First-principles data

According to HSEsol, the (010) surface of ordered Cd₀.₇₅Hg₀.₂₅S in Pmn2₁ (14.3 Å slab) has a computed smallest direct gap of 1.896 eV.

At the rMS-RPBEl level, a bromine dopant on a selenium site (next to 1 Ta and 2 W) in a sheet of WTaS₂Se₂ (sublattice concentration 1/12) shows a density of states within about 0.4 eV of the Fermi level of 0.400 states/eV per atom.

At the HSE06 hybrid DFT level, Ni₂B (dinickel boride) in Pnma shows a density of states within about 0.4 eV of the Fermi level of 0.376 states/eV per atom.

According to MACE-MPA-0 (machine-learned potential), MnAgBr₃ in C2/m has a lowest optical phonon at the zone centre (negative if imaginary) of 37.60 cm⁻¹.

According to PET-OMat-S (machine-learned potential), ZrY₂As₃ in I4/mmm has a bulk modulus of 86 GPa.

According to PET-MAD-S 1.6 (machine-learned potential), Pt5S4 in P21/c has an energy of formation of -0.43 eV per atom.

At the HSE06 hybrid DFT level, the (100) surface of Ni₂CoMo in I4/mmm (7.0 Å slab) shows a computed band gap of 0.00 eV.

According to r2SCAN meta-GGA, Zn substituting for Al (site 1 of 3) in CuAl5 in P4/mmm (1 in 20) has a substitution energy of 0.03 eV.

According to OFR2, a neutral Se vacancy (site 3 of 6) in RaGa2SiSe6 in P1 (30-atom cell, from the pure elements) (remark: doubtful: it includes the strain energy of another functional's geometry) has a defect formation energy of 2.02 eV.

According to r2SCAN meta-GGA, a 2D sheet of ScSeCl in Pmmn (layer count 1) has an ionization potential of 6.33 eV.

At the r²SCAN+D3(BJ)-ATM level, a nitrogen dopant on an oxygen site (site 3 of 4) in ordered Sn₀.₂₅Ge₀.₇₅O₂ in P2/m (sublattice concentration 1/32) shows a substitution energy of 4.25 eV.

At the DFT (PBEsol) level, FeCsI₂Br in C2/m shows a density of 4.371 g/cm³, a mean distance to the nearest neighbour of 2.744 Å, a lattice constant a of 12.57 Å, a lattice constant b of 9.935 Å, a lattice constant c of 6.381 Å and a β of the conventional cell of 94.70 °.

At the HSE06 hybrid DFT level, ordered MgS₀.₆Se₀.₄ in Immm shows a computed band gap of 2.87 eV.

According to r2SCAN meta-GGA, RuCoNi3Ag3 in P1 has a density of states within about 0.4 eV of the Fermi level of 0.925 states/eV per atom, a spin polarisation near the Fermi level of -59.71 % and a largest spin moment on one atom of 2.093 μB.

At the r2SCAN meta-GGA level, SnSr₃BaS₅ in Cm (remark: doubtful) shows a reflectance at 589 nm of 28.24 %, a refractive index at 589 nm of 1.875 and an extinction coefficient at 589 nm of 1.478.

At the N12 level, the (100) surface of Cu₂TlKCl₄ in I222 (11.0 Å slab) (remark: doubtful: it includes the strain energy of another functional's geometry) shows a surface energy of 0.06 J/m².

According to HISS, As substituting for S (site 2 of 2) in a sheet of Mo3S2Se4 (16.7% As) (remark: doubtful) has an electron affinity of 5.33 eV.

At the GAM level, Ga₄YMg₂ in C2/c shows a density of states within about 0.4 eV of the Fermi level of 0.410 states/eV per atom.

At the HSE06 hybrid DFT level, a bismuth dopant on a tantalum site in M'-yttrium tantalate (sublattice concentration 1/4) shows a substitution energy of 8.39 eV.

At the r2SCAN meta-GGA level, a neutral lead vacancy defect in PbBaCl₄ in P4/mmm (24-atom supercell, referenced to the pure elements) shows a defect formation energy of 6.32 eV.

According to r²SCAN+D3(BJ), Te substituting for S in NbWSSe3 in Pmn21 (1 in 4) has a lattice constant a of 3.372 Å, a lattice constant b of 5.840 Å, a lattice constant c of 12.92 Å, a mean distance from the doped site to its 3 nearest neighbours of 2.748 Å and a change in volume per atom of 2.601 %.

At the r2SCAN meta-GGA level, the (100) surface of Mg8Bi in I4/mmm (14.6 Å film) shows a surface energy of 0.75 J/m².

At the DFT (PBEsol) level, an antimony dopant on a polonium site in LiNaPo in P4/nmm (sublattice concentration 1/8) shows a substitution energy of 1.59 eV.

According to BEEF-vdW, Ga substituting for Al (site 1 of 3) in Y2Au3Al4Sn in C222 (1 in 12) has a density of states within about 0.4 eV of the Fermi level of 0.321 states/eV per atom.